DFT results

Compound, System, Functional, Remark, Result
amorphous InGaZnO_x (In/Ga/Zn molar ratio 1/1/2), "O atom (bonded to 2 In and 2 Zn; 3.58 Å from the defect) at interstitial H (charge -1; as a hydroxyl; nearest metals Zn at 2.6 Å, Zn at 2.6 Å, Ga at 2.6 Å, Ga at 2.6 Å and In at 2.9 Å)", r2SCAN, "such values missed their lab check; a learned potential made the glass; metals trap two of the electrons, and in HSE06 such forms are almost never as stable as charge +1; includes a lasting rearrangement of the glass", ¹⁷O quadrupolar coupling constant C_Q 4.03 MHz; η (EFG) 0.75
amorphous InGaZnO4 with a low mass density of 5.53 g cm⁻³, "O atom (bonded to 1 In, 1 Ga and 1 Zn at 1.79 to 2.08 Å), non-defective cell, melt-quench realization 6", LAK on r2SCAN geometries, such values missed their lab check; a learned potential made the glass, ¹⁷O quadrupolar coupling constant C_Q 4.82 MHz
amorphous indium zinc oxide with an atomic In:Zn ratio of 2:1, "O atom (bonded to 2 In and 2 Zn at 1.92 to 2.39 Å), non-defective cell, melt-quench realization 1", r2SCAN with semicore states, such values missed their lab check; a learned potential made the glass, ¹⁷O quadrupolar coupling constant C_Q 1.43 MHz
amorphous indium gallium oxide with an atomic In:Ga ratio of 1:5, "O atom (bonded to 1 In and 2 Ga; 3.71 Å from the defect) at an O vacancy (charge 0; the missing O was bonded to 1 In and 3 Ga; nearest metals Ga at 1.3 Å, In at 2.2 Å, Ga at 2.4 Å, Ga at 3.0 Å and In at 3.5 Å)", HSE06 on r2SCAN geometries, such values missed their lab check; a learned potential made the glass, ¹⁷O quadrupolar coupling constant C_Q 6.08 MHz
amorphous InGaZnO_x (In/Ga/Zn molar ratio 2/1/1), "O atom (bonded to 3 In and 1 Ga at 1.93 to 2.26 Å), non-defective cell, melt-quench realization 6", r2SCAN with semicore states, such values missed their lab check; a learned potential made the glass, ¹⁷O quadrupolar coupling constant C_Q 1.70 MHz
amorphous In-Ga-Zn oxide (In:Ga:Zn = 10:1:1), "O atom (bonded to 2 In and 1 Ga; 3.14 Å from the defect) at an O vacancy (charge +2; the missing O was bonded to 3 In; nearest metals In at 2.4 Å, In at 2.6 Å, In at 2.9 Å, In at 2.9 Å and Zn at 3.2 Å)", LAK on r2SCAN geometries, "such values missed their lab check; a learned potential made the glass; the sign means little, as η is near 1", ¹⁷O quadrupolar coupling constant C_Q 4.30 MHz
amorphous InGaZnO_x (In/Ga/Zn molar ratio 2/1/3), "O atom (bonded to 1 In and 2 Zn; 3.30 Å from the defect) at an O vacancy holding one H (charge +1; as H on metal; the missing O was bonded to 1 In, 2 Ga and 1 Zn; nearest metals Ga at 1.8 Å, Zn at 2.0 Å, Ga at 2.3 Å, In at 2.6 Å and In at 3.3 Å)", HSE06 on r2SCAN geometries, such values missed their lab check; a learned potential made the glass, ¹⁷O quadrupolar coupling constant C_Q 5.67 MHz
amorphous InGaZnO_x (In/Ga/Zn molar ratio 1/2/1), "O atom (bonded to 1 In, 1 Ga and 2 Zn at 1.82 to 2.37 Å), non-defective cell, melt-quench realization 3", r2SCAN, such values missed their lab check; a learned potential made the glass, ¹⁷O quadrupolar coupling constant C_Q 3.61 MHz; η (EFG) 0.53
amorphous InGaZnO_x (In/Ga/Zn molar ratio 1/1/4), "O atom (bonded to 2 In and 1 Zn; 3.79 Å from the defect) at interstitial H (charge -1; as a hydroxyl; nearest metals Zn at 2.5 Å, Zn at 2.6 Å, In at 2.7 Å, In at 2.8 Å and Zn at 2.9 Å)", HSE06 on r2SCAN geometries, "such values missed their lab check; a learned potential made the glass; it may ionize in a larger cell; metals trap two of the electrons, and in HSE06 such forms are almost never as stable as charge +1", ¹⁷O quadrupolar coupling constant C_Q 5.42 MHz
amorphous InGaZnO_x (In/Ga/Zn molar ratio 5/1/3), "O atom (bonded to 3 In; 3.87 Å from the defect) at an O vacancy holding two H (charge 0; as two H on metals; the missing O was bonded to 3 In and 1 Zn; nearest metals In at 2.0 Å, In at 2.5 Å, Zn at 2.5 Å, In at 2.7 Å and In at 2.8 Å)", HSE06 on r2SCAN geometries, such values missed their lab check; a learned potential made the glass; includes a lasting rearrangement of the glass, ¹⁷O quadrupolar coupling constant C_Q 4.15 MHz
amorphous indium zinc oxide with an atomic In:Zn ratio of 1:5, "O atom (bonded to 2 In and 1 Zn; 3.70 Å from the defect) at interstitial H (charge +1; as a hydroxyl; nearest metals Zn at 2.4 Å, Zn at 2.4 Å, Zn at 2.6 Å, Zn at 2.7 Å and Zn at 2.7 Å)", LAK on r2SCAN geometries, such values missed their lab check; a learned potential made the glass, ¹⁷O quadrupolar coupling constant C_Q -4.55 MHz
amorphous In-Ga-Zn oxide (In:Ga:Zn = 2:1:2), "O atom (bonded to 1 In, 1 Ga and 1 Zn; 3.94 Å from the defect) at an O vacancy (charge +2; the missing O was bonded to 3 In; nearest metals In at 2.2 Å, In at 2.9 Å, In at 3.0 Å, Zn at 3.1 Å and Ga at 3.6 Å)", r2SCAN, such values missed their lab check; a learned potential made the glass, ¹⁷O quadrupolar coupling constant C_Q 5.94 MHz; η (EFG) 0.33
amorphous indium gallium oxide with an atomic In:Ga ratio of 1:1, "O atom (bonded to 3 In and 1 Ga; 3.48 Å from the defect) at interstitial H (charge +1; as a hydroxyl; nearest metals Ga at 2.5 Å, Ga at 2.7 Å, In at 2.7 Å, In at 2.7 Å and Ga at 2.8 Å)", LAK on r2SCAN geometries, "such values missed their lab check; a learned potential made the glass; the sign means little, as η is near 1", ¹⁷O quadrupolar coupling constant C_Q -2.93 MHz
amorphous-phase Ga2O3, "O atom (bonded to 3 Ga; 1.68 Å from the defect) at an O vacancy (charge +2; the missing O was bonded to 3 Ga; nearest metals Ga at 2.0 Å, Ga at 2.1 Å, Ga at 2.7 Å, Ga at 3.0 Å and Ga at 3.0 Å)", LAK on r2SCAN geometries, "such values missed their lab check; a learned potential made the glass; the sign means little, as η is near 1", ¹⁷O quadrupolar coupling constant C_Q -4.60 MHz
amorphous InGaZnO_x (In/Ga/Zn molar ratio 3/1/1), "O atom (bonded to 1 In, 1 Ga and 2 Zn; 2.57 Å from the defect) at an O vacancy holding one H (charge -1; as H on metal; the missing O was bonded to 2 In and 1 Zn; nearest metals In at 1.6 Å, In at 2.1 Å, In at 2.2 Å, Zn at 2.6 Å and Zn at 3.1 Å)", HSE06 on r2SCAN geometries, "such values missed their lab check; a learned potential made the glass; it may ionize in a larger cell; metals trap two of the electrons, and in HSE06 such forms are almost never as stable as charge +1", ¹⁷O quadrupolar coupling constant C_Q -3.52 MHz
amorphous In-Ga-Zn oxide (In:Ga:Zn = 3:1:2), "O atom (bonded to 2 In and 1 Ga; 2.89 Å from the defect) at interstitial H (charge +1; as a hydroxyl; nearest metals Zn at 2.4 Å, In at 2.5 Å, In at 2.7 Å, Ga at 3.0 Å and In at 3.0 Å)", LAK on r2SCAN geometries, "such values missed their lab check; a learned potential made the glass; the sign means little, as η is near 1", ¹⁷O quadrupolar coupling constant C_Q 4.89 MHz
amorphous InGaZnO_x (In/Ga/Zn molar ratio 3/2/1), "O atom (bonded to 3 In and 1 Ga; 3.95 Å from the defect) at interstitial H (charge -1; as a hydroxyl; nearest metals Ga at 2.4 Å, Zn at 2.6 Å, In at 2.7 Å, Ga at 2.8 Å and In at 2.9 Å)", LAK on r2SCAN geometries, "such values missed their lab check; a learned potential made the glass; it may ionize in a larger cell; metals trap two of the electrons, and in HSE06 such forms are almost never as stable as charge +1", ¹⁷O quadrupolar coupling constant C_Q 2.36 MHz
amorphous Ga-Zn oxide (Ga:Zn = 1:1), "O atom (bonded to 2 Ga and 2 Zn; to 2 Ga and 1 Zn without the defect; 2.44 Å from the defect) at an O vacancy holding two H (charge 0; as two H on metals; the missing O was bonded to 2 Ga and 1 Zn; nearest metals Ga at 1.8 Å, Zn at 1.9 Å, Ga at 2.2 Å, Zn at 3.2 Å and Ga at 3.2 Å)", r2SCAN, such values missed their lab check; a learned potential made the glass, ¹⁷O quadrupolar coupling constant C_Q 2.10 MHz; η (EFG) 0.13
amorphous indium zinc oxide with an atomic In:Zn ratio of 1:3, "O atom (bonded to 3 In and 1 Zn; 3.44 Å from the defect) at an O vacancy holding one H (charge -1; as H on metal; the missing O was bonded to 3 In and 1 Zn; nearest metals In at 1.7 Å, Zn at 2.0 Å, Zn at 2.2 Å, Zn at 2.7 Å and Zn at 3.0 Å)", LAK on r2SCAN geometries, "such values missed their lab check; a learned potential made the glass; it may ionize in a larger cell; metals trap two of the electrons, and in HSE06 such forms are almost never as stable as charge +1", ¹⁷O quadrupolar coupling constant C_Q -1.79 MHz
amorphous InGaZnO_x (In/Ga/Zn molar ratio 5/1/6), "O atom (bonded to 3 In and 1 Zn at 2.06 to 2.27 Å), non-defective cell, melt-quench realization 1", r2SCAN with semicore states, such values missed their lab check; a learned potential made the glass, ¹⁷O quadrupolar coupling constant C_Q -1.04 MHz
amorphous InGaZnO_x (In/Ga/Zn molar ratio 4/2/3), "O atom (neighbours Ga at 1.88 Å (which has 4 O), In at 2.05 Å (5 O), In at 2.06 Å (5 O); 2.43 Å from the defect) at an O vacancy (charge 0; the missing O was bonded to 3 In and 1 Zn; nearest metals Zn at 1.8 Å, In at 2.1 Å, In at 2.6 Å, In at 2.7 Å and Ga at 3.1 Å)", r2SCAN, such values missed their lab check; a learned potential made the glass, ¹⁷O quadrupolar coupling constant C_Q 5.08 MHz; η (EFG) 0.16
amorphous indium zinc oxide with an atomic In:Zn ratio of 1:1, "O atom (bonded to 2 In and 2 Zn; 3.37 Å from the defect) at an O vacancy (charge 0; the missing O was bonded to 2 In and 1 Zn; nearest metals In at 1.7 Å, Zn at 1.7 Å, In at 1.8 Å, Zn at 3.4 Å and Zn at 3.5 Å)", LAK on r2SCAN geometries, such values missed their lab check; a learned potential made the glass, ¹⁷O quadrupolar coupling constant C_Q 1.62 MHz
amorphous In-Ga-Zn oxide (In:Ga:Zn = 4:1:1), "O atom (bonded to 2 In, 1 Ga and 1 Zn; 3.91 Å from the defect) at an O vacancy holding two H (charge +2; as one H on metal and a hydroxyl; the missing O was bonded to 3 In and 1 Zn; nearest metals Zn at 1.9 Å, In at 2.1 Å, In at 2.2 Å, In at 2.4 Å and In at 3.6 Å)", LAK on r2SCAN geometries, such values missed their lab check; a learned potential made the glass, ¹⁷O quadrupolar coupling constant C_Q 1.75 MHz